Simulation summary

formula & system & method & remark & ΔE_B(O 1s, initial state) with respect to the pristine-film O average [eV] & initial-state ΔBE(O 1s) vs. the same atom without the defect [eV] \\
\hline
amorphous In-Ga-Zn oxide (In:Ga:Zn = 1:2:1) & O atom (bonded to 1 In, 1 Ga and 1 Zn; 3.85 Å from the defect) at interstitial H (charge -1; as a hydroxyl; nearest metals Ga at 2.4 Å, Zn at 2.6 Å, In at 3.0 Å, Ga at 3.1 Å and Ga at 3.5 Å) & DFT-r2SCAN & not checked against measurements; a learned potential made the glass; it may ionize in a larger cell; metals trap two of the electrons, and in HSE06 such forms are almost never as stable as charge +1; without the cell's charged background, about 0.2 eV higher per unit of positive charge; with the core hole its sign may differ & -0.37 & 0.09 \\
a-In–Ga–Zn–O with cation ratio In:Ga:Zn = 1:1:2 & O atom (bonded to 2 In and 2 Zn; 2.04 Å from the defect) at an O vacancy with one H 4.3 Å away (charge -1; as H on metal; the missing O was bonded to 2 In and 2 Zn; the metals nearest to the vacant site are In at 1.7 Å, Zn at 1.9 Å, Zn at 2.0 Å, Zn at 2.6 Å and Zn at 3.3 Å) & DFT-r2SCAN & not checked against measurements; a learned potential made the glass; it may ionize in a larger cell; metals trap two of the electrons, and in HSE06 such forms are almost never as stable as charge +1; includes a lasting rearrangement of the glass; without the cell's charged background, about 0.2 eV higher per unit of positive charge; with the core hole its sign may differ & 0.00 & -0.29 \\
a-In–Ga–Zn–O with cation ratio In:Ga:Zn = 1:4:1 & O atom (bonded to 2 In and 1 Ga; 2.46 Å from the defect) at interstitial H (charge -1; as a hydroxyl; nearest metals Zn at 2.4 Å, Ga at 2.5 Å, Zn at 2.6 Å, Ga at 2.6 Å and In at 3.1 Å) & DFT-r2SCAN & not checked against measurements; a learned potential made the glass; metals trap two of the electrons, and in HSE06 such forms are almost never as stable as charge +1; includes a lasting rearrangement of the glass; without the cell's charged background, about 0.2 eV higher per unit of positive charge; with the core hole its sign may differ & -0.38 & -0.33 \\
melt-quenched amorphous InGaZnO4 (quench rate 3 K/ps) & O atom (bonded to 1 In, 1 Ga and 1 Zn; 2.58 Å from the defect) at interstitial H (charge -1; as H on metal; nearest metals Ga at 1.8 Å, In at 1.9 Å, Ga at 2.6 Å, In at 2.8 Å and Zn at 3.5 Å) & DFT-r2SCAN & not checked against measurements; a learned potential made the glass; usually not the lowest form at this charge; includes a lasting rearrangement of the glass; without the cell's charged background, about 0.2 eV higher per unit of positive charge; with the core hole its sign may differ & -0.29 & 0.01 \\